amorphous-phase InGaZnO<sub>4</sub>, In atom (bonded to 5 O; to 6 O without the defect; 2.43 Å from the defect) at an O vacancy (charge +2; the missing O was bonded to 2 In and 2 Zn; nearest metals Zn at 2.2 Å, In at 2.4 Å, In at 2.4 Å, Ga at 3.0 Å and Zn at 3.5 Å) by LAK on r²SCAN geometries (remark: such values missed their lab check, which had only other elements; a learned potential made the glass; includes a lasting rearrangement of the glass) → C_Q (e²qQ/h) of ¹¹⁵In 157 MHz